Relaxed structures from a DFT study of the aqueous cleavage of the Si-O bond of SiF3-OH by OH⁻; 3 further explicit waters

They can include metastable forms and fragments. Learned potentials proposed many of the starting structures.

An intermediate (3 F, 8 H, 5 O and 1 Si atoms, charge -1, singlet), relaxed in B3LYP-D4 in a continuum of water:
17
pbc="F F F"
F 1.377 -1.697 2.711
Si 1.115 -1.053 1.189
F 1.111 -2.546 0.524
F 2.527 -0.234 1.259
O -0.279 -0.326 1.581
O -1.24 -0.906 -1.764
O -1.628 1.023 -0.114
O 1.075 -0.454 -0.618
O 0.587 2.116 -0.817
H -0.839 0.226 0.907
H -1.685 -1.712 -1.464
H -2.451 1.423 0.198
H -1.571 -0.16 -1.149
H 1.048 0.553 -0.705
H 0.254 -0.762 -1.122
H 0.952 2.656 -0.1
H -0.354 1.854 -0.518
